Computed values

Compound, Space group, Functional, Remark, Mixing energy relative to TiMoN and TiNbN in the P4/nmm structure [meV per atom]
tetragonal Ti4NbMo3N4, I4mm, SevenNet-l3i5 (machine-learned potential), "doubtful: the cells may differ in a second way, such as a distortion that only some of them made, so their differences needn't come from the stated change", 34.91